Calculated properties

formula; system; method; shortest Ti-O bond distance [Å]; maximum bond distance r_max(Ti–O) [Å]; substrate–adsorbate bond distance d(Ti–I) [Å]
bare (101) surface of anatase TiO2; "surface Ti atom (bonded to 5 O, and to I of the adsorbate; 0.8 Å below the adsorbate-free surface's top heavy atom; one of 3 alike) beside intact adsorbed HfI4, surface coverage 0.86 nm⁻²"; r2SCAN+rVV10; 1.85; 2.03; 2.82